Task: estimate the PBEsol result for ordered ZnSe0.5Te0.25S0.25 [Pm, monoclinic].
Answer: energy of mixing from Zn2SeTe and Zn2SeS in the R3m structure 16.64 meV/atom